Simulation summary

## amorphous ZrO$_{2}$/amorphous SiO$_{2}$ heterostructure, Si atom (bonded to 4 O at 1.57 to 1.73 Å; 2.2 Å from the defect's centre; 1.5 Å into the amorphous SiO2 from the interface) at an O vacancy (charge +2; 3.1 Å into the amorphous SiO2 from the interface) in a stack
PBEsol ΔSCF on HSE06 geometries results
remark: atoms' shifts narrowly missed their lab check; one small model of the interface; the frozen core made Si's shifts 12% too large in test molecules
final-state (screening) part of the Si 2p shift (relative to the mean line inside the amorphous SiO2 without the defect): -0.25 eV

## β-Si$_{3}$N$_{4}$(0001) with 6.0 NH$_{2}$/nm² and 6.0 NH/nm², band of the symmetric N-H stretch of NH2 bonded to Hf (the lower in wavenumber of 2 such; one mode per cell) at the reacting site after the step N-H* + N-Hf(NH2)3* → (N)2Hf(NH2)2* + NH3 (earlier: HfCl4 binds at N-H and loses Cl as HCl, then NH3 replaces the grafted group's Cl with NH2, releasing HCl (three times)), cell covering 1.5 square nanometres
r²SCAN+rVV10 results
remark: such values missed their lab check in r2SCAN+rVV10; the product may have lower forms
harmonic wavenumber: 3453 cm-1
anharmonic wavenumber (Morse estimate): 3294 cm-1
harmonic wavenumber with D in place of H: 2497 cm-1